Compound & Space group & Functional & Mean distance from the Pb site to its 4 nearest neighbours [Å] \\
\hline
Pb3Si3N8 & C2 & PBEsol & 2.135 \\
monoclinic Pb$_{8}$S$_{2}$Se$_{3}$Te$_{3}$ & No. 6 & PBE & 3.059 \\
monoclinic lead metastannate & No. 12 & PBE & 2.497 \\
monoclinic PbGe$_{3}$Si$_{2}$N$_{8}$ & No. 5 & PBEsol & 2.075 \\
monoclinic ZnCdPb$_{4}$O$_{6}$ & No. 8 & PBE & 2.363 \\
Pb5Ge7 & C2 & r²SCAN & 3.093 \\
monoclinic PbGeSi$_{10}$ & No. 8 & PBE & 2.598 \\
monoclinic ordered PbS$_{0.75}$Te$_{0.25}$ & No. 8 & PBEsol & 2.930 \\
monoclinic PbGeSi$_{4}$N$_{8}$ & No. 6 & PBE & 2.101 \\
Sn2PbSi5 & Cm & PBE & 2.703 \\
Sn4PbGe3 & Pm & PBEsol & 2.829 \\
monoclinic ordered PbS$_{0.5}$Te$_{0.5}$ & No. 12 & PBE & 3.048 \\
monoclinic BaPbZr$_{2}$O$_{6}$ & No. 6 & LDA & 2.570 \\
monoclinic Mg$_{3}$Pb$_{5}$Se$_{2}$Te$_{6}$ & No. 8 & LDA & 3.104 \\
monoclinic Pb$_{2}$Si$_{3}$ & No. 8 & PBEsol & 2.699 \\